First-principles data

We ran PBEsol ΔSCF on r²SCAN+rVV10 geometries on a surface Cu atom (bonded to O; 2.8 Å below the adsorbate-free surface's top heavy atom; one of 4 alike) beside reacted AlMe2Cl (split into CH3AlCl (on Cu and O) and CH3O (with O from the slab, with no bond to the surface)) on bare Cu$_2$O(111) surface (areal coverage of 0.81 per square nanometer) (remark: its lab check passed, but had no case like this; another termination may be more stable; the surface is metastable, as it has a lower form; other products may be lower; less sure for a transition metal in a compound) and found that its XPS chemical shift of Cu 2p3/2 from the substrate component is 0.15 eV.